DFT results

bixbyite In2O3, indium vacancy defect, charge +2, spin 3/2, on the In site with 6 O at a mean 2.19 Å, about C2 symmetry, nucleus: In with 6 O at 2.13 to 2.20 Å, 2.17 Å from the atom with the most spin, mean of 2 alike
functional: HSE06
remark: a lower, rearranged state exists; the state is in doubt; the ground state is unsure; the isotropic part lacks core polarization
isotropic part of the ¹¹⁵In hyperfine interaction: -39.4 MHz
¹¹⁵In dipolar hyperfine coupling T (A∥ = A_iso + 2T): 0.31 MHz

InGaZnO4 (P2/m), Al on Ga's site next to Zn on Ga's site, Ga and Zn ordered in rows, charge 0, spin 1/2, about Cs symmetry, nucleus: In with 6 O at 2.15 to 2.27 Å, 3.12 Å from the atom with the most spin
functional: PBEsol on HSE06 geometries
remark: the isotropic part lacks core polarization
isotropic part of the ¹¹⁵In hyperfine interaction: -20.7 MHz
¹¹⁵In dipolar hyperfine coupling T (A∥ = A_iso + 2T): -0.39 MHz